formula, symmetry, theory, result
manganese zirconium sulfide (Mn2Zr3S8), C2/m, r²SCAN, energy offset ΔE to the next same-spin valence band 0.47 eV
rubidium strontium ruthenium oxide (RbSrRuO3), C2/m, r²SCAN, energy offset ΔE to the next same-spin valence band 0.06 eV
TlTcHBr6, P1, r2SCAN+rVV10, energy offset ΔE to the next same-spin valence band 0.04 eV
CuSe2O5, Pbcn, r²SCAN, energy offset ΔE to the next same-spin valence band 0.00 eV
K2CuBr2Cl2, Cmmm, r2SCAN+rVV10, energy offset ΔE to the next same-spin valence band 0.48 eV
La2V2N5, P1, r²SCAN, energy offset ΔE to the next same-spin valence band 0.01 eV
CsFeBP3O11, Pnma, r2SCAN+U, energy offset ΔE to the next same-spin valence band 0.00 eV
sodium yttrium osmium oxide (NaY2OsO6), P21/c, r²SCAN, energy offset ΔE to the next same-spin valence band 0.02 eV
cesium lead plutonium chloride (CsPbPuCl6), P1, r2SCAN+rVV10, energy offset ΔE to the next same-spin valence band 0.17 eV; separation of the valence-band edges of the two spin channels 2.16 eV
K2NiF5, P4/mmm, r2SCAN+U, energy offset ΔE to the next same-spin valence band 0.58 eV
lithium silver mercury fluoride (Li2AgHgF8), P-1, r²SCAN, energy offset ΔE to the next same-spin valence band 0.41 eV
iron hafnium germanide (Fe2HfGe), Fm-3m, r²SCAN, energy offset ΔE to the next same-spin valence band 0.00 eV